Simulation summary

HSE06-D3//r2SCAN+rVV10 predicts that Zr(NEtMe)4 adsorbed on hydroxylated monoclinic ZrO2(-111), with 4.5 bridging OH per nm² (coverage 0.75 per nm², intact) (remark: not checked against measurements; a bond of the surface opens) has a ΔE_ads (negative means binding) of -2.49 eV. optB88-vdW//rev-vdW-DF2 gives H2 on CH2CHCH2/Rh(111) at a precoverage of 2.0 CH2CHCH2/nm² (slab cell with a surface area of 1.01 nm²) (remark: the same calculation in rev-vdW-DF2 missed its lab check on clean surfaces; it may split as it lands) a binding energy to the surface (negative if bound) of -0.32 eV and a change in adsorbate binding energy from the clean surface (positive = weakened, negative = strengthened) of 0.07 eV.